With PBEsol ΔSCF on HSE06+D3(BJ) geometries, we obtain for an Al atom (bonded to 6 O at 1.83 to 1.99 Å; 2.6 Å into the amorphous Al2O3 from the interface) in a stack of amorphous Al2O3 on SnO(001) (remark: atoms' shifts narrowly missed their lab check; one small model of the interface; the frozen core made Al's shifts 12% off in test molecules) an Al 2p XPS peak shift towards higher binding energy from the average position inside the amorphous Al₂O₃ of -0.45 eV, an initial-state contribution to the Al 2p core-level shift relative to the mean line inside the amorphous Al₂O₃ of -0.27 eV and a core-hole screening contribution to the Al 2p shift with respect to the average line in the interior of the amorphous Al₂O₃ of -0.18 eV.

Calculations on the Al_Ga-Sn_Ga associate in monoclinic IGZO (space group P2/m, no. 10) (Ga and Zn ordered in rows, charge +1, atom: Al with 5 O at 1.80 to 2.09 Å, part of the defect) with r2SCAN ΔSCF (remark: such values missed their lab check, which had only other elements) yield an Al 2p XPS chemical shift vs. Al on the Ga site (q = 0) of 0.36 eV, an initial-state contribution to the Al 2p core-level shift relative to substitutional Al on the Ga site in charge state 0 of 0.36 eV and a final-state contribution to the Al 2p core-level shift relative to Al on the Ga site in charge state 0 of 0.00 eV.

With HSE06 ΔSCF on r2SCAN geometries, we obtain for the point defect Oᵢ in wurtzite aluminum nitride (charge 0, atom: Al with 1 O at 1.73 Å and 3 N at 1.86 to 1.88 Å, 1.7 Å from the defect) (remark: such values missed their lab check, which had only other elements) a ΔEB(Al 2p) relative to the perfect crystal of 0.07 eV.

With r2SCAN ΔSCF, we obtain for the F_O-V_Al associate in α-alumina (space group R3̄c, no. 167) (charge -2, atom: Al with 5 O at 1.84 to 1.93 Å and 1 F at 2.09 Å, 2.1 Å from the defect) (remark: such values missed their lab check, which had only other elements) a ΔEB(Al 2p) relative to the perfect crystal of -0.73 eV, an initial-state term of ΔEB(Al 2p) (defective minus perfect crystal) of -0.80 eV and a final-state relaxation contribution to the Al 2p BE shift from the perfect-lattice value of 0.07 eV.